Task: estimate the r²SCAN result for AlHg₂Pd₂ (Cmmm).
Answer: mean atomic volume 17.5 Å³/atom

Q: What does r²SCAN give for Mn₃Nb₈O₁₆ (P1̄)?
A: The mean atomic volume is 12.6 Å³/atom.